Simulation summary

LAK on r2SCAN geometries gives an O atom (bonded to 3 Ga; 3.85 Å from the defect) at interstitial H (charge -1; as a hydroxyl; nearest metals Zn at 2.5 Å, Ga at 2.5 Å, Ga at 2.6 Å, Ga at 2.6 Å and Ga at 2.8 Å) in a-GaZnO (Ga:Zn = 5:1) (remark: such values missed their lab check; a learned potential made the glass; metals trap two of the electrons) a ¹⁷O quadrupole coupling constant (C_Q) of 5.26 MHz.
r2SCAN with semicore states predicts that an O atom (bonded to 1 In, 1 Ga and 2 Zn at 1.84 to 2.39 Å) in amorphous In-Ga-Zn oxide (In:Ga:Zn = 2:1:2) (defect-free, quenched sample 6) (remark: such values missed their lab check; a learned potential made the glass) has a ¹⁷O quadrupole coupling constant (C_Q) of 4.26 MHz.
DFT (r2SCAN) predicts that an O atom (bonded to 1 In and 2 Ga; 2.86 Å from the defect) at interstitial H (charge -1; as a hydroxyl; nearest metals In at 2.4 Å, Ga at 2.6 Å, In at 2.8 Å, Ga at 3.1 Å and Ga at 3.3 Å) in a-InGaO (In:Ga = 1:1) (remark: such values missed their lab check; a learned potential made the glass; metals trap two of the electrons, and in HSE06 such forms are almost never as stable as charge +1) has a ¹⁷O quadrupole coupling constant (C_Q) of 3.76 MHz and an asymmetry parameter of the nuclear quadrupole interaction of 0.69.
LAK on r2SCAN geometries gives an O atom (bonded to 2 Ga and 1 Zn at 1.84 to 1.93 Å) in a-InGaZnO (In:Ga:Zn = 1:2:1) (defect-free, quenched sample 5) (remark: such values missed their lab check; a learned potential made the glass) a ¹⁷O quadrupole coupling constant (C_Q) of 5.87 MHz.
LAK on r2SCAN geometries predicts that an O atom (bonded to 3 In and 1 Zn at 2.01 to 2.20 Å) in a-InGaZnO (In:Ga:Zn = 10:1:1) (defect-free, quenched sample 6) (remark: such values missed their lab check; a learned potential made the glass) has a ¹⁷O quadrupole coupling constant (C_Q) of 4.63 MHz.
LAK on r2SCAN geometries predicts that an O atom (bonded to 4 In; 3.48 Å from the defect) at an O vacancy holding one H (charge +1; as H on metal; the missing O was bonded to 2 In and 2 Zn; nearest metals Zn at 2.2 Å, Zn at 2.3 Å, In at 2.3 Å, In at 2.6 Å and In at 3.0 Å) in a-InZnO (In:Zn = 2:1) (remark: such values missed their lab check; a learned potential made the glass) has a ¹⁷O quadrupole coupling constant (C_Q) of -1.80 MHz.
HSE06 on r2SCAN geometries predicts that an O atom (bonded to 1 In, 1 Ga and 1 Zn; 3.78 Å from the defect) at an O vacancy (charge 0; the missing O was bonded to 1 In, 1 Ga and 1 Zn; nearest metals Zn at 2.1 Å, In at 2.3 Å, Ga at 2.5 Å, Ga at 2.6 Å and Zn at 3.2 Å) in a-InGaZnO (In:Ga:Zn = 3:2:1) (remark: such values missed their lab check; a learned potential made the glass) has a ¹⁷O quadrupole coupling constant (C_Q) of 5.23 MHz.
LAK on r2SCAN geometries gives an O atom (bonded to 1 In and 3 Zn at 1.95 to 2.14 Å) in amorphous In-Zn oxide (In:Zn = 1:3) (defect-free, quenched sample 7) (remark: such values missed their lab check; a learned potential made the glass) a ¹⁷O quadrupole coupling constant (C_Q) of 1.53 MHz.
HSE06 on r2SCAN geometries predicts that an O atom (bonded to 1 Ga and 2 Zn; 2.72 Å from the defect) at interstitial H (charge +1; as a hydroxyl; nearest metals Zn at 2.5 Å, Ga at 2.5 Å, Ga at 2.5 Å, Ga at 2.6 Å and Zn at 2.8 Å) in a-GaZnO (Ga:Zn = 1:1) (remark: such values missed their lab check; a learned potential made the glass; includes a lasting rearrangement of the glass) has a ¹⁷O quadrupole coupling constant (C_Q) of 3.93 MHz.
LAK on r2SCAN geometries predicts that an O atom (bonded to 3 In and 1 Ga; 3.51 Å from the defect) at interstitial H (charge -1; as a hydroxyl; nearest metals Ga at 2.5 Å, In at 2.7 Å, Ga at 2.7 Å, In at 2.9 Å and Ga at 3.1 Å) in amorphous In-Ga-Zn oxide (In:Ga:Zn = 3:1:1) (remark: such values missed their lab check; a learned potential made the glass; it may ionize in a larger cell; metals trap two of the electrons, and in HSE06 such forms are almost never as stable as charge +1; includes a lasting rearrangement of the glass) has a ¹⁷O quadrupole coupling constant (C_Q) of 3.89 MHz.
DFT (r2SCAN) gives an O atom (bonded to 1 In and 2 Ga; 3.16 Å from the defect) at an O vacancy (charge 0; the missing O was bonded to 1 In and 2 Ga; nearest metals In at 1.4 Å, Ga at 1.5 Å, Ga at 2.5 Å, In at 3.4 Å and Ga at 3.6 Å) in a-InGaO (In:Ga = 1:5) (remark: such values missed their lab check; a learned potential made the glass) a ¹⁷O quadrupole coupling constant (C_Q) of 6.00 MHz and an asymmetry parameter of the nuclear quadrupole interaction of 0.15.
HSE06 on r2SCAN geometries gives an O atom (bonded to 2 Ga and 1 Zn; 3.02 Å from the defect) at interstitial H (charge +1; as a hydroxyl; nearest metals Ga at 2.4 Å, Ga at 2.5 Å, Zn at 2.5 Å, Ga at 2.6 Å and Ga at 3.4 Å) in a-GaZnO (Ga:Zn = 2:1) (remark: such values missed their lab check; a learned potential made the glass; includes a lasting rearrangement of the glass) a ¹⁷O quadrupole coupling constant (C_Q) of 4.62 MHz.
DFT (r2SCAN) predicts that an O atom (bonded to 3 In and 1 Ga; 2.97 Å from the defect) at interstitial H (charge -1; as a hydroxyl; nearest metals Ga at 2.6 Å, In at 2.7 Å, In at 2.7 Å, In at 2.8 Å and Ga at 3.0 Å) in amorphous In-Ga oxide (In:Ga = 2:1) (remark: such values missed their lab check; a learned potential made the glass; it may ionize in a larger cell; metals trap two of the electrons, and in HSE06 such forms are almost never as stable as charge +1) has a ¹⁷O quadrupole coupling constant (C_Q) of -2.90 MHz and an asymmetry parameter of the nuclear quadrupole interaction of 0.63.
DFT (r2SCAN) gives an O atom (bonded to 1 In and 2 Ga; 3.38 Å from the defect) at interstitial H (charge -1; as a hydroxyl; nearest metals Ga at 2.3 Å, In at 2.7 Å, In at 2.8 Å, In at 3.1 Å and Ga at 3.2 Å) in a-InGaZnO (In:Ga:Zn = 2:3:1) (remark: such values missed their lab check; a learned potential made the glass; it may ionize in a larger cell; metals trap two of the electrons, and in HSE06 such forms are almost never as stable as charge +1) a ¹⁷O quadrupole coupling constant (C_Q) of 3.98 MHz and an asymmetry parameter of the nuclear quadrupole interaction of 0.82.
DFT (r2SCAN) gives an O atom (bonded to 3 Ga; 2.63 Å from the defect) at an O vacancy (charge +2; the missing O was bonded to 3 Ga; nearest metals Ga at 2.3 Å, Ga at 2.3 Å, Ga at 2.5 Å, Ga at 3.1 Å and Ga at 3.1 Å) in a-Ga2O3 (remark: such values missed their lab check; a learned potential made the glass) a ¹⁷O quadrupole coupling constant (C_Q) of 5.61 MHz and an asymmetry parameter of the nuclear quadrupole interaction of 0.44.
LAK on r2SCAN geometries predicts that an O atom (bonded to 2 In and 1 Zn; 1.54 Å from the defect) at interstitial H (charge +1; as a hydroxyl; nearest metals Ga at 2.2 Å, Zn at 2.4 Å, Zn at 2.4 Å, Zn at 2.5 Å and In at 2.7 Å) in a-InGaZnO4 (cooling rate 3 K/ps) (remark: such values missed their lab check; a learned potential made the glass) has a ¹⁷O quadrupole coupling constant (C_Q) of 3.81 MHz.
DFT (r2SCAN) gives an O atom (bonded to 2 In and 2 Zn; 2.52 Å from the defect) at interstitial H (charge +1; as a hydroxyl; nearest metals In at 2.5 Å, In at 2.6 Å, Zn at 2.6 Å, In at 2.7 Å and Zn at 2.7 Å) in amorphous In-Ga-Zn oxide (In:Ga:Zn = 5:1:3) (remark: such values missed their lab check; a learned potential made the glass) a ¹⁷O quadrupole coupling constant (C_Q) of -2.10 MHz and an asymmetry parameter of the nuclear quadrupole interaction of 0.80.
DFT (r2SCAN) predicts that an O atom (bonded to 1 In and 3 Zn; 2.00 Å from the defect) at interstitial H (charge +1; as a hydroxyl; nearest metals In at 2.5 Å, Zn at 2.6 Å, In at 2.6 Å, Zn at 2.7 Å and Zn at 2.8 Å) in a-InGaZnO (In:Ga:Zn = 2:1:3) (remark: such values missed their lab check; a learned potential made the glass) has a ¹⁷O quadrupole coupling constant (C_Q) of 2.44 MHz and an asymmetry parameter of the nuclear quadrupole interaction of 0.80.
LAK on r2SCAN geometries gives an O atom (bonded to 2 Ga and 1 Zn; 2.92 Å from the defect) at an O vacancy (charge +2; the missing O was bonded to 3 Ga; nearest metals Ga at 2.4 Å, Ga at 2.8 Å, Ga at 2.9 Å, Ga at 3.2 Å and Ga at 3.3 Å) in a-InGaZnO (In:Ga:Zn = 1:4:1) (remark: such values missed their lab check; a learned potential made the glass; includes a lasting rearrangement of the glass) a ¹⁷O quadrupole coupling constant (C_Q) of 3.51 MHz.
LAK on r2SCAN geometries gives an O atom (bonded to 2 In and 2 Ga; 2.46 Å from the defect) at an O vacancy holding one H (charge -1; as H on metal; the missing O was bonded to 1 In and 2 Ga; nearest metals Ga at 1.6 Å, In at 1.7 Å, Ga at 2.1 Å, Ga at 3.2 Å and Ga at 3.8 Å) in amorphous In-Ga oxide (In:Ga = 1:2) (remark: such values missed their lab check; a learned potential made the glass; metals trap two of the electrons, and in HSE06 such forms are almost never as stable as charge +1) a ¹⁷O quadrupole coupling constant (C_Q) of -2.51 MHz.
DFT (r2SCAN) predicts that an O atom (bonded to 3 In and 1 Ga; 3.74 Å from the defect) at interstitial H (charge +1; as a hydroxyl; nearest metals In at 2.6 Å, In at 2.6 Å, In at 2.6 Å, In at 2.8 Å and In at 3.2 Å) in a-InGaO (In:Ga = 3:1) (remark: such values missed their lab check; a learned potential made the glass; includes a lasting rearrangement of the glass) has a ¹⁷O quadrupole coupling constant (C_Q) of 2.57 MHz and an asymmetry parameter of the nuclear quadrupole interaction of 0.81.
HSE06 on r2SCAN geometries predicts that an O atom (bonded to 2 Ga and 2 Zn; 2.49 Å from the defect) at an O vacancy holding one H (charge -1; as H on metal; the missing O was bonded to 1 Ga and 3 Zn; nearest metals Ga at 1.7 Å, Zn at 1.9 Å, Zn at 2.1 Å, Zn at 2.3 Å and Ga at 3.5 Å) in a-GaZnO (Ga:Zn = 1:2) (remark: such values missed their lab check; a learned potential made the glass; metals trap two of the electrons, and in HSE06 such forms are almost never as stable as charge +1; the sign means little, as η is near 1) has a ¹⁷O quadrupole coupling constant (C_Q) of 2.19 MHz.
LAK on r2SCAN geometries predicts that an O atom (bonded to 4 In; 2.92 Å from the defect) at an O vacancy with one H 4.2 Å away (charge -1; as H on metal; the missing O was bonded to 1 In and 2 Ga; the metals nearest to the vacant site are Zn at 1.7 Å, In at 1.8 Å, In at 2.3 Å, In at 2.4 Å and Ga at 3.5 Å) in a-InGaZnO (In:Ga:Zn = 4:1:1) (remark: such values missed their lab check; a learned potential made the glass; metals trap two of the electrons, and in HSE06 such forms are almost never as stable as charge +1) has a ¹⁷O quadrupole coupling constant (C_Q) of 1.92 MHz.
HSE06 on r2SCAN geometries gives an O atom (bonded to 1 Ga and 3 Zn; 3.75 Å from the defect) at interstitial H (charge -1; as a hydroxyl; nearest metals Zn at 2.3 Å, Zn at 2.3 Å, Zn at 2.4 Å, Zn at 2.4 Å and Zn at 2.5 Å) in a-GaZnO (Ga:Zn = 1:5) (remark: such values missed their lab check; a learned potential made the glass; it may ionize in a larger cell; metals trap two of the electrons, and in HSE06 such forms are almost never as stable as charge +1; includes a lasting rearrangement of the glass) a ¹⁷O quadrupole coupling constant (C_Q) of 3.03 MHz.
HSE06 on r2SCAN geometries predicts that an O atom (bonded to 2 In and 2 Zn; 3.87 Å from the defect) at an O vacancy holding one H (charge -1; as H on metal; the missing O was bonded to 1 Ga and 2 Zn; nearest metals Zn at 1.6 Å, Ga at 1.6 Å, Zn at 2.6 Å, Zn at 2.7 Å and Zn at 3.4 Å) in a-InGaZnO (In:Ga:Zn = 2:1:1) (remark: such values missed their lab check; a learned potential made the glass; it may ionize in a larger cell; metals trap two of the electrons, and in HSE06 such forms are almost never as stable as charge +1) has a ¹⁷O quadrupole coupling constant (C_Q) of 2.01 MHz.
LAK on r2SCAN geometries predicts that an O atom (bonded to 3 In at 2.05 to 2.18 Å) in a-InZnO (In:Zn = 5:1) (defect-free, quenched sample 4) (remark: such values missed their lab check; a learned potential made the glass) has a ¹⁷O quadrupole coupling constant (C_Q) of 5.33 MHz.
LAK on r2SCAN geometries predicts that an O atom (bonded to 2 In and 2 Zn at 1.95 to 2.25 Å) in amorphous In-Zn oxide (In:Zn = 1:2) (defect-free, quenched sample 3) (remark: such values missed their lab check; a learned potential made the glass) has a ¹⁷O quadrupole coupling constant (C_Q) of -1.62 MHz.
DFT (r2SCAN) gives an O atom (bonded to 3 In and 1 Ga; 2.86 Å from the defect) at an O vacancy holding two H (charge 0; as one H on metal and a hydroxyl; the missing O was bonded to 2 In and 1 Ga; nearest metals Ga at 1.9 Å, In at 2.3 Å, In at 2.5 Å, Zn at 3.2 Å and Zn at 3.8 Å) in amorphous In-Ga-Zn oxide (In:Ga:Zn = 5:1:6) (remark: such values missed their lab check; a learned potential made the glass; it may ionize in a larger cell) a ¹⁷O quadrupole coupling constant (C_Q) of -3.60 MHz and an asymmetry parameter of the nuclear quadrupole interaction of 0.70.
DFT (r2SCAN) predicts that an O atom (neighbours Zn at 1.93 Å (which has 4 O), Zn at 1.97 Å (4 O), Zn at 1.98 Å (3 O), Zn at 2.01 Å (3 O); 1.94 Å from the defect) at an O vacancy with one H 4.2 Å away (charge -1; as H on metal; the missing O was bonded to 1 Ga and 3 Zn; the metals nearest to the vacant site are Zn at 1.4 Å, Zn at 1.4 Å, Zn at 1.6 Å, Zn at 3.4 Å and Zn at 3.4 Å) in a-InGaZnO (In:Ga:Zn = 1:3:6) (remark: such values missed their lab check; a learned potential made the glass; metals trap two of the electrons, and in HSE06 such forms are almost never as stable as charge +1; the sign means little, as η is near 1) has a ¹⁷O quadrupole coupling constant (C_Q) of -2.18 MHz and an asymmetry parameter of the nuclear quadrupole interaction of 0.91.